{"compound": "SnPtO₄(010) surface", "space_group": "Cmmm", "system": "6.6 Å thick", "method": "PBEsol", "E_surf [J/m²]": 1.00}
{"compound": "HfC₂", "space_group": "Cmmm", "method": "PBEsol", "density of electronic states g(E) within roughly 0.4 eV on either side of the Fermi level [states/eV per atom]": 0.176}
{"compound": "CrMoRu₆Al₄", "space_group": "Amm2", "method": "WC", "remark": "doubtful: it includes the strain energy of another functional's geometry", "ΔE_mix vs. Cmmm CrRu₃Al₂ and Cmmm MoRu₃Al₂ [meV atom⁻¹]": -5.252}
{"compound": "Mg2Pd3Zn", "space_group": "P4/mmm", "system": "(101) surface, 11.4 Å film", "method": "PBEsol", "remark": "doubtful", "density of electronic states g(E) within roughly 0.2 eV on either side of the Fermi level [states/eV per atom]": 0.328}
{"compound": "Al6Ge5", "space_group": "R-3c", "system": "Sn substituting for Al, 1 in 24", "method": "HSE06", "remark": "doubtful: it includes the strain energy of another functional's geometry", "substitutional energy [eV]": 1.19}
{"compound": "Sc₃Mn₂IrSn₂Ge", "space_group": "Pm", "method": "r2SCAN", "crystal density [g/cm^3]": 7.202, "average nearest-neighbour interatomic distance [angstrom]": 2.700, "a [angstrom]": 6.664, "cell length b [angstrom]": 4.247, "c lattice constant [angstrom]": 6.903, "conventional-cell β [degrees]": 118.2}
{"compound": "ScBi₃Se₆", "space_group": "P2₁/m", "method": "HISS+SOC", "theoretical energy gap [eV]": 0.61}
{"compound": "Na2NbVS4", "space_group": "P-6m2", "system": "neutral S vacancy (3-fold site), 32-atom cell, from the pure elements", "method": "PBEsol", "remark": "doubtful: a label or description may not fit the structure that was computed", "energy of formation [eV]": 3.81}
{"compound": "Ca₈PdAu₅Zn₂", "space_group": "Fmm2", "method": "r2SCAN", "average distance between Pd and its 2 nearest neighbours [angstrom]": 2.797}
{"compound": "tristrontium silicate (Sr₃SiO₅)", "space_group": "P4/ncc", "system": "Ge on the O site (4-fold site), substituted fraction x = 1/20", "method": "MACE-MPA-0 (machine-learned potential)", "substitutional energy [eV]": 8.20}
{"compound": "Ga7PAs2Sb4", "space_group": "Cm", "system": "S substituting for As (site 2 of 2), 1 in 6", "method": "r2SCAN", "remark": "doubtful", "substitutional energy [eV]": 0.19}
{"compound": "Ag₂GaBO₄(100) surface", "space_group": "I4̄", "system": "4.8 Å thick", "method": "r²SCAN+rVV10", "electron affinity [eV]": 3.81}
{"compound": "HfPdCu(110) surface", "space_group": "P4/mmm", "system": "9.5 Å thick", "method": "PBEsol", "vacuum work function [eV]": 4.38}
{"compound": "Hf₅Sb₄", "space_group": "I4/m", "method": "LDA", "theoretical energy gap [eV]": 0.00}
{"compound": "Ti₃GaN", "space_group": "P4/mbm", "method": "PBEsol", "lowest ω_opt(Γ) (< 0 if imaginary) [1/cm]": 86.24}
{"compound": "Sr₂GaNbO₆", "space_group": "I4/m", "method": "N12", "remark": "doubtful", "hole effective mass (harmonic mean over directions) [m₀]": 1.517}
{"compound": "Ba₃ScTa₂O₉", "space_group": "P3̄m1", "system": "N on the O site (next to 2 Ta), substituted fraction x = 1/18", "method": "PBEsol", "density of electronic states g(E) within roughly 0.4 eV on either side of the Fermi level [states/eV per atom]": 0.148}
{"compound": "calcium hexafluorotitanate (CaTiF₆)", "space_group": "Fm3̄m", "system": "(001)-oriented surface, 16.5 Å thick", "method": "SOGGA", "electron affinity [eV]": 4.50}
{"compound": "RhPt₃Cu₁₂", "space_group": "P4/mmm", "method": "PET-MAD-S 1.6 (machine-learned potential)", "elastic constant C44 [GPa]": 101.1, "ν_H": 0.315}
{"compound": "Au₃O₄(001) surface", "space_group": "P2₁/c", "system": "8.1 Å thick", "method": "HSE06", "vacuum work function [eV]": 7.06}
{"compound": "InGa₄AlSb₆(010) surface", "space_group": "Cm", "system": "13.1 Å thick", "method": "PBEsol", "electron affinity [eV]": 3.98}
{"compound": "Mg3InAlO6", "space_group": "R3m", "system": "neutral O vacancy (site 6 of 6), 33-atom cell", "method": "r2SCAN", "mean outward relaxation of the nearest neighbours around the defect [angstrom]": -0.049, "greatest distance moved by any host atom [angstrom]": 0.067}
{"compound": "Y₅AsSb₄(110) surface", "space_group": "I4/mmm", "system": "12.1 Å thick", "method": "r2SCAN", "average nearest-neighbour interatomic distance [angstrom]": 2.984, "slab thickness between the outermost nuclei [angstrom]": 9.553, "shortest interatomic distance [angstrom]": 2.830}
{"compound": "Ni₄Cu₃", "space_group": "I4/mmm", "method": "PBEsol", "volume [Å³ per atom]": 10.7}
{"compound": "TaPtGe", "space_group": "P2₁/m", "method": "PBEsol", "volume [Å³ per atom]": 15.9}
{"compound": "Ti₂Pt₂GeSi", "space_group": "R3m", "method": "PBEsol", "remark": "doubtful", "static ε_r": 23.5}
{"compound": "In₃GaTe₄(112̄0) surface", "space_group": "R3̄m", "system": "10.7 Å thick", "method": "HSE06", "remark": "doubtful: it includes the strain energy of another functional's geometry", "E_surf [J/m²]": 0.21}
{"compound": "Hf₂S₃Se", "space_group": "Pm", "system": "nanosheet, 4-layer slab", "method": "HISS+SOC", "theoretical energy gap [eV]": 1.86}
{"compound": "MoRh3Al2", "space_group": "P4/mmm", "method": "PBEsol", "elastic constant C33 [GPa]": 353.2, "elastic constant C44 [GPa]": 159.5, "ν_H": 0.263, "longitudinal sound speed in the polycrystalline material [km s⁻¹]": 6.682, "v_t (polycrystal) [km s⁻¹]": 3.790, "Debye temperature (elastic) [K]": 527.0}
{"compound": "Sr₂ScSbO₆(010) surface", "space_group": "P2₁/c", "system": "5.7 Å thick", "method": "HSE06", "electron affinity [eV]": 1.89}
{"compound": "PtSSe", "space_group": "P3m1", "system": "P on the S site (site 3 of 4), x_P = 25%", "method": "rev-vdW-DF2", "density of electronic states g(E) within roughly 0.4 eV on either side of the Fermi level [states/eV per atom]": 0.256}
{"compound": "Mg2La3Au3Sn", "space_group": "Amm2", "system": "(010) surface, 19.6 Å film", "method": "MACE-MPA-0 (machine-learned potential)", "E_surf [J/m²]": 0.93}